When tetrakis(tert-butoxo)hafnium adsorbed on a full inhibitor layer of aniline (bound by aniline + OH* → C6H6N* + H2O; 4.2 per nm²) on non-crystalline HfO₂ with 6.7 surface OH groups per square nanometer (1.19 nm² supercell) is calculated with transition-state theory on r2SCAN+rVV10 (remark: not checked against measurements; crowded by its periodic images; one patch of a glass that a learned potential made; with estimated vibrations), the Arrhenius activation energy of molecular desorption at 250 °C is 0.91 eV, the log10 of the frequency factor for molecular desorption in s⁻¹ at 250 °C is 20.8, the log10 of the molecular desorption rate constant in s⁻¹ at 150 °C is 9.9 and the log10 of the molecular desorption rate constant in s⁻¹ at 250 °C is 12.0. When one H2O molecule in a-SiOCN containing 11 at.% H (Si₄₀O₄₀N₁₈C₁₀H₁₄ cell) is calculated with PBE0-D3(BJ) on r2SCAN+rVV10 geometries (remark: not checked against measurements; the glass is a bond-switching model; for the intact gas, which may also react with the glass), the solution energy at the most stable site (relative to the free gas, negative if bound, median of 5 cells) is -0.74 eV. When the reaction Mo(NMe2)4 → Mo(NMe2)3* + NMe2* (Mo(NMe2)4 = tetrakis(dimethylamido)molybdenum) at a full inhibitor layer of butanethiol (bound by BuSH → C4H9S* + ½ H2; 5.9 per nm²), less one molecule per cell, on bare Mo(110) (1.54 nm² cell) is calculated with optB88-vdW//r2SCAN+rVV10 (remark: not checked against measurements; from a constrained structure, not a true saddle; its electronic state is in doubt), the transition-state energy relative to the adsorbed state is 6.13 eV. We ran HSE06 ΔSCF on r2SCAN+rVV10 geometries on a Sn atom (bonded to 4 O, and to 2 O of the surface) of intact adsorbed Sn(OMe)4 on (101) surface of α-cristobalite SiO₂ with a single-silanol density of 4.9 nm⁻² (θ = 0.61 nm⁻²) (remark: its lab check passed, but had no case like this; its calibration, in a metal, may not carry over) and found that its Sn 3d5/2 binding energy (referenced to the vacuum level of the adsorbate-free surface, calibrated to one measured line) is 492.80 eV.